Simulation summary

compound; space group; method; energy of formation [eV per atom]
YZrAl4; F-43m; r2SCAN; -0.6
Fr3AlGe2O7; C2/c; r2SCAN; -2.2